DFT results

AlH2Cl on the mixed aluminum/cobalt-terminated CoAl (110) surface by rev-vdW-DF2 → closest Al(ads)–Co(surf) contact 2.32 Å, nearest-neighbour distance from adsorbate Al to surface Al 2.79 Å, closest H(ads)–Co(surf) contact 1.53 Å, d(Al–Cl) in the adsorbate 2.10 Å, d(Al–H) in the adsorbate 2.01 Å